DFT results

Al₂PtPd₅ (space group I4/mmm, no. 139) was studied in DFT (PBEsol) (remark: doubtful: the cell and its end members may not have kept one structure), where its formation energy referenced to the Pm3̄m phases of Pt₃Al and Pd₃Al equals -3.825 meV atom⁻¹.